DFT results

## GaAlF6 in R-3, (10-10) surface
r²SCAN results
surface energy per unit area: 1.0 J/m^2

## Fe3Ni in Cmmm, no. 65, (021) face
r²SCAN results
surface energy per unit area: 2.6 J/m^2

## Tm3AlO6 in P21/c, no. 14, (010) face
r²SCAN results
surface energy per unit area: 1.5 J/m^2

## K2PdHg2 in Cmce, no. 64, (111) face
r2SCAN+rVV10 results
surface energy per unit area: 0.4 J/m^2

## Y3Ni2RhAs3 in Cmcm, (203) surface, no spin
r²SCAN results
surface energy per unit area: 1.4 J/m^2

## AgCd2InSe4 in I-42m, no. 121, (001) face
r²SCAN results
surface energy per unit area: 0.4 J/m^2

## MgBe6N4 in P-3m1, no. 164, (10-10) face
r²SCAN results
surface energy per unit area: 0.5 J/m^2

## B4O3N2 in P31m, no. 157, (2-1-11) face
r²SCAN results
remark: may be polar
surface energy per unit area: 1.6 J/m^2

## Cu3AsS4 in P-43m, no. 215, (321) face
r2SCAN+rVV10 results
surface energy per unit area: 0.1 J/m^2

## AlHfTaN4 in P4122, no. 91, (110) face
r²SCAN results
surface energy per unit area: 1.7 J/m^2

## Ca7Mn8Si17O48 in P1, (011) surface
r2SCAN+U results
remark: perhaps lowered by a distortion
surface energy per unit area: 1.1 J/m^2

## NaPaPd6 in P4/mmm, no. 123, (211) face
r²SCAN results
surface energy per unit area: 1.5 J/m^2

## AcRh2Si2 in P21/c, no. 14, (110) face
r²SCAN results
surface energy per unit area: 1.3 J/m^2

## CdZn4O5 in Pna21, no. 33, (130) face
r²SCAN results
surface energy per unit area: 1.1 J/m^2

## Be3GePN5 in Pna21, no. 33, (110) face
r²SCAN results
surface energy per unit area: 1.9 J/m^2

## Dy15AsO24 in P1, (111) surface
r²SCAN results
surface energy per unit area: 1.1 J/m^2

## Ba4Zn5As4O3 in Pmna, (310) surface
r²SCAN results
surface energy per unit area: 0.7 J/m^2

## Co3Rh4Ge in I4/mmm, (213) surface
r²SCAN results
surface energy per unit area: 2.0 J/m^2

## Ca7Mg16GeF48 in C2, (20-1) surface
r²SCAN results
surface energy per unit area: 0.6 J/m^2

## Ac3Cu4Si4 in Immm, no. 71, (001) face
PBEsol results
surface energy per unit area: 0.5 J/m^2

## RaAg2GeS4 in Ama2, (211) surface
r2SCAN+rVV10 results
remark: may be polar
surface energy per unit area: 0.7 J/m^2

## Tl2Mg12Zn12Te13Se13 in R3, (10-14) surface
r²SCAN results
surface energy per unit area: 0.4 J/m^2

## Pd8Au7In3 in Amm2, no. 38, (115) face
r2SCAN+rVV10 results
surface energy per unit area: 1.6 J/m^2

## Ni4CdGa3Pb in P4/nmm, no. 129, (001) face, spin polarization neglected
PBEsol results
surface energy per unit area: 0.4 J/m^2

## Hf3In2C2 in R-3m, no. 166, (0001) face
r²SCAN results
surface energy per unit area: 0.6 J/m^2

## Ni10Al7Bi in I4/mmm, no. 139, (001) face, spin polarization neglected
r²SCAN results
surface energy per unit area: 0.1 J/m^2

## FeRuIrGe in P4/nmm, no. 129, (100) face
r²SCAN results
surface energy per unit area: 1.5 J/m^2

## In4GeS3 in I4/mmm, (105) surface
r²SCAN results
surface energy per unit area: 0.4 J/m^2

## CaLaAlSiO6 in F-43m, no. 216, (210) face
r²SCAN results
surface energy per unit area: 1.8 J/m^2

## Cu2CdGeTeSe3 in Cm, no. 8, (001) face
r2SCAN+rVV10 results
surface energy per unit area: 0.4 J/m^2

## Ga10Si2O19 in Cmc21, no. 36, (110) face
r²SCAN results
surface energy per unit area: 1.1 J/m^2

## ZrGa2 in Imma, no. 74, (103) face
r²SCAN results
surface energy per unit area: 1.3 J/m^2